DFT results

Crystal	Case	Method	Remark	Result
substitutional B at the Co site 4.3 Å below the Co/Si-terminated CoSi(100) surface	B shifts off the site during geometry optimization	rev-vdW-DF2	this method missed its lab check on pure metals; the clean slab may be magnetic	reaction energy for substituting B for Co, consuming BH$_3$(g) and releasing 3/2 H$_2$(g) and ferromagnetic Co(s) 2.24 eV
Ni_Si in the surface plane of C54-TiSi$_2$(111) (Si termination)	unit cell with a < b < c	rev-vdW-DF2	this method missed its lab check on pure metals; the clean surface is partly reconstructed	substitution energy relative to bulk Si and ferromagnetic bulk Ni 0.84 eV; energy of the impurity at this site relative to the same kind of site 4.4 Å deep (negative means more stable here) 0.16 eV
Sn_Si defect 1.9 Å beneath the Co/Si-terminated (110) surface of CoSi$_2$	-	r²SCAN+rVV10 on rescaled rev-vdW-DF2 geometries	the same calculation in rev-vdW-DF2 missed its lab check on pure metals	formation energy of substitutional Sn on the Si site (relative to bulk solid α-Sn and Si) 1.71 eV; energy of the impurity at this site relative to the same kind of site 3.8 Å deep (negative means more stable here) -0.06 eV
Ta substituting for one Ru atom 2.3 Å beneath the stepped Ru(10$\bar{1}$5) surface	-	BEEF-vdW on rescaled rev-vdW-DF2 geometries	the same calculation in rev-vdW-DF2 missed its lab check on pure metals	formation energy of substitutional Ta on the Ru site (referenced to the elemental solids) -1.19 eV; energy of the impurity at this site relative to the same kind of site 3.9 Å deep (negative means more stable here) -0.28 eV